formula & system & functional & remark & molecular ΔE_ads (negative for binding) [eV] \\
\hline
bare Ru(0001) & tetrakis(dimethylamido)hafnium adsorbed on a full inhibitor layer of pentanenitrile (bound by BuCN → C5H8N* + ½ H2; 2.5 per nm²), less one molecule per cell,, 1.57 nm² cell & rev-vdW-DF2//r²SCAN+rVV10 & not checked against measurements & -1.60 \\
NH₂-functionalized α-cristobalite SiO₂(101) (4.9 groups nm⁻²) & MoOCl4 adsorbed, 1.63 nm² cell & r²SCAN+rVV10 & not checked against measurements; the slab has a lower form; the surface is metastable, as it has a lower form & -1.28 \\
bare Cu(111) slab & bis(ethylcyclopentadienyl)ruthenium adsorbed on a full inhibitor layer of 1,2,4-triazole (bound by triazole → C2H2N3* + ½ H2; 5.4 per nm²), 1.48 nm² cell & r²SCAN+rVV10 & not checked against measurements & -0.76 \\
O-terminated TiN(111) with 1 ML O on the sites of the next N layer and H on 1/3 of the O atoms & H2O adsorbed on a full inhibitor layer of trimethoxy(propyl)silane (bound by Si(nPr)(OMe)3 + H* → SiC5H13O2* + CH4O; 1.8 per nm²), 1.62 nm² cell & RPBE//r²SCAN+rVV10 & r2SCAN+rVV10 missed its lab check on layers' densities and losses & -0.26 \\